Simulation summary

## SrCoO2 (Pca2_1)
r²SCAN results
gain of a spin spiral over the lowest collinear order: 0.0 meV per magnetic atom
twist of the spin spiral: 0 ° per nm
angle from collinear of the spiral's nearest spins that turn: 0.00 °

## TaNi9Ga2 (P4/mmm)
r²SCAN results
gain of a spin spiral over the lowest collinear order: 0.0 meV per magnetic atom
angle from collinear of the spiral's nearest spins that turn: 0.00 °
twist of the spin spiral: 0 ° per nm

## Al2VO4 (Cmcm)
r2SCAN+U results
gain of a spin spiral over the lowest collinear order: 5.8 meV per magnetic atom
angle from collinear of the spiral's nearest spins that turn: 37 °

## Mn3RuIr2Si3 (Amm2)
r²SCAN results
gain of a spin spiral over the lowest collinear order: 0.0 meV per magnetic atom
twist of the spin spiral: 0 ° per nm
angle from collinear of the spiral's nearest spins that turn: 0.00 °
share of a twist's cost that competing couplings take away: 15 %